{"compound": "hexagonal La2O3", "space_group": "P-3m1", "system": "Fe on La's site, charge 0, spin 5/2, about C3v symmetry", "method": "PBEsol on HSE06 geometries", "integrated spin density summed over all Fe sites [electrons]": 3.90, "integrated spin density summed over all La sites [electrons]": 0.08, "integrated spin density summed over all O sites [electrons]": 1.02}